We ran PBEsol on Ba2InSbP in P21/m (at 0.5 GPa) and found that its mean atomic volume is 33.9 Å³/atom.